Computed values

gas-phase dissociation TaF5(thf)⁺ (in loosely held pieces) → TaF5⁺ + THF, thf: tetrahydrofuran | ωB97M-V//ωB97X-D3(BJ) (remark: not checked against measurements) | dissociation energy at 0 K 4.46 eV
gas-phase dissociation AlMe2(AsH3)⁺ → AlMe2⁺ + AsH3 | ωB97M-V//ωB97X-D3(BJ) (remark: not checked against measurements) | dissociation energy at 0 K 1.09 eV